Calculated properties

Calculations on Be substituting for Si (Be_Si) in 3C-silicon carbide [F-43m, no. 216] (3C polytype, charge 0, spin 1, about C2v symmetry, nucleus: Si with 4 C at 1.87 to 1.90 Å, 1.87 Å from the atom with the most spin, mean of 2 alike) with DD-PBE0 on HSE06 geometries yield an integrated spin magnetization in the atom's Voronoi volume of 0.008 electrons.

Calculations on the Cu-Sr pair (Cu_i–Sr_Hf) in m-hafnium oxide (charge +2, spin 1/2, about C1 symmetry, nucleus: Hf with 7 O at 2.01 to 2.33 Å, 2.08 Å from the atom with the most spin) with r2SCAN on HSE06 geometries yield an integrated spin magnetization in the atom's Voronoi volume of -0.012 electrons.

With DD-PBE0 on HSE06 geometries, we obtain for Bi on Si's site in diamond cubic Si [Fd-3m] (charge 0, spin 1/2, about Td symmetry, nucleus: Si with 4 Si at 2.36 Å, 5.91 Å from the atom with the most spin, mean of 24 alike) (remark: the cell is far too small for this state) an integrated spin magnetization in the atom's Voronoi volume of 0.003 electrons.

Calculations on C on O's site next to Nb on Zr's site in monoclinic ZrO2 [P21/c] (charge 0, spin 1/2, on the O site with 4 Zr at a mean 2.21 Å, about C1 symmetry, nucleus: Zr with 6 O at 2.04 to 2.32 Å and 1 C at 2.27 Å, 2.27 Å from the atom with the most spin) with DD-PBE0 on HSE06 geometries (remark: this charge is never the stable one) yield an integrated spin magnetization in the atom's Voronoi volume of 0.026 electrons.